Q: What does MACE-MPA-0 (machine-learned potential) give for LiRhSnZr [F-43m]?
A: The lowest optical phonon at the zone centre (negative if imaginary) is 165.2 cm⁻¹.

Task: estimate the SevenNet-l3i5 (machine-learned potential) result for Be4S2Se3Zn [I-4m2].
Answer: lowest optical phonon at the zone centre (negative if imaginary) 78.64 cm⁻¹

Q: What does DFT-PBEsol give for ordered CdSe0.25S0.25Te0.5 [Aem2]?
A: The lowest optical phonon at the zone centre (negative if imaginary) is 30.15 cm⁻¹.

Task: estimate the PET-OMat-S (machine-learned potential) result for Li2O6SSi [R3].
Answer: lowest optical phonon at the zone centre (negative if imaginary) 280.6 cm⁻¹

Q: What does PET-OMat-S (machine-learned potential) give for CaLaYCu6 [P6/mmm]?
A: The lowest optical phonon at the zone centre (negative if imaginary) is 43.31 cm⁻¹.

Task: estimate the PET-OMat-S (machine-learned potential) result for AgAlY [Pnma].
Answer: lowest optical phonon at the zone centre (negative if imaginary) 59.88 cm⁻¹

Q: What does DFT-r2SCAN give for Be2Cd3SSe4 [Imm2]?
A: The lowest optical phonon at the zone centre (negative if imaginary) is 40.58 cm⁻¹.

Task: estimate the MACE-MPA-0 (machine-learned potential) result for Mg5Hg3 [Cmmm].
Answer: lowest optical phonon at the zone centre (negative if imaginary) 25.92 cm⁻¹

Task: estimate the MACE-MPA-0 (machine-learned potential) result for C3HfNb3Si [R3m].
Answer: lowest optical phonon at the zone centre (negative if imaginary) 89.67 cm⁻¹

Q: What does DFT-PBEsol give for BiCa2O6Ta [Fm-3m]?
A: The lowest optical phonon at the zone centre (negative if imaginary) is -248.3 cm⁻¹.

Q: What does DFT-PBEsol give for Cu5Ta [Cmmm]?
A: The lowest optical phonon at the zone centre (negative if imaginary) is 101.3 cm⁻¹.

Task: estimate the PET-OMat-S (machine-learned potential) result for Ba2O8Ta3 [C2/m] (remark: doubtful: it relaxed to a cell whose proportions differ from the given one's by over 8%).
Answer: lowest optical phonon at the zone centre (negative if imaginary) -110.7 cm⁻¹

Q: What does PET-OMat-S (machine-learned potential) give for Pt5Sn2 [P4/mmm]?
A: The lowest optical phonon at the zone centre (negative if imaginary) is 61.51 cm⁻¹.

Task: estimate the PET-OMat-S (machine-learned potential) result for Co3RuW2 [R-3m].
Answer: lowest optical phonon at the zone centre (negative if imaginary) -99.66 cm⁻¹

Task: estimate the DFT-PBEsol result for Co2Fe2In [R-3m].
Answer: lowest optical phonon at the zone centre (negative if imaginary) 178.1 cm⁻¹

Task: estimate the MACE-MPA-0 (machine-learned potential) result for Ag2CoNi2Rh [Cm].
Answer: lowest optical phonon at the zone centre (negative if imaginary) 72.99 cm⁻¹

Q: What does DFT-HSE06 give for Al2Cu2NiPtTi2 [P-4m2]?
A: The lowest optical phonon at the zone centre (negative if imaginary) is 80.52 cm⁻¹.

Q: What does DFT-PBEsol give for Ca2Ir4ZnGe3 [P-4m2]?
A: The lowest optical phonon at the zone centre (negative if imaginary) is 50.68 cm⁻¹.

Q: What does rev-vdW-DF2 give for CuN2 [R-3m]?
A: The lowest optical phonon at the zone centre (negative if imaginary) is 334.5 cm⁻¹.

Q: What does DFT-PBEsol give for Fe2Ni9Si [P4/mmm]?
A: The lowest optical phonon at the zone centre (negative if imaginary) is 115.0 cm⁻¹.

Task: estimate the DFT-PBEsol result for ordered Nb0.8Ta0.2C [I4/m].
Answer: lowest optical phonon at the zone centre (negative if imaginary) 154.1 cm⁻¹

Task: estimate the DFT-PBEsol result for SiTaTi [P4/nmm].
Answer: lowest optical phonon at the zone centre (negative if imaginary) 135.0 cm⁻¹

Task: estimate the HSE12s result for Ti2TaMoRh2 [P4mm].
Answer: lowest optical phonon at the zone centre (negative if imaginary) 56.02 cm⁻¹

Task: estimate the PET-OMAD-S (machine-learned potential) result for AlScTe4Zn [I-4].
Answer: lowest optical phonon at the zone centre (negative if imaginary) 43.35 cm⁻¹

Q: What does PET-OMat-S (machine-learned potential) give for GeNNd3 [Pm-3m]?
A: The lowest optical phonon at the zone centre (negative if imaginary) is 72.77 cm⁻¹.

Q: What does PET-OMat-S (machine-learned potential) give for GaMgTiZn [Pmmm]?
A: The lowest optical phonon at the zone centre (negative if imaginary) is 127.7 cm⁻¹.

Task: estimate the PET-OMat-S (machine-learned potential) result for BiFeO4 [I41md].
Answer: lowest optical phonon at the zone centre (negative if imaginary) -56.64 cm⁻¹

Task: estimate the r²SCAN+D3(BJ) result for CH3N3O2Se [P-1] (pressure: 8 GPa).
Answer: lowest optical phonon at the zone centre (negative if imaginary) 60.31 cm⁻¹

Task: estimate the PET-OMat-S+D3(BJ) (machine-learned potential) result for Cd5Hg2STe6 [Cm].
Answer: lowest optical phonon at the zone centre (negative if imaginary) 18.66 cm⁻¹

Q: What does SevenNet-0 (machine-learned potential) give for Ag3Ba2Ga3SrY3 [Imm2]?
A: The lowest optical phonon at the zone centre (negative if imaginary) is 25.30 cm⁻¹.

Task: estimate the DFT-PBEsol result for Na2SSe3SnZn [Cm].
Answer: lowest optical phonon at the zone centre (negative if imaginary) 64.96 cm⁻¹

Q: What does vdW-DF-cx give for CuInPdTa [F-43m]?
A: The lowest optical phonon at the zone centre (negative if imaginary) is 130.6 cm⁻¹.